First-principles data

Calculations on a Ga atom (bonded to 4 O; 3.21 Å from the defect) at an O vacancy (charge +2; the missing O was bonded to 1 In, 1 Ga and 2 Zn; nearest metals Ga at 2.4 Å, In at 2.5 Å, Zn at 2.5 Å, Zn at 2.8 Å and Ga at 3.2 Å) in low-density amorphous structure of InGaZnO4 at 5.53 grams per cubic centimetre with DFT (r2SCAN) (remark: such values missed their lab check; a learned potential made the glass) yield a C_Q(⁷¹Ga) of 15.0 MHz and an asymmetry parameter of the nuclear quadrupole interaction of 0.62.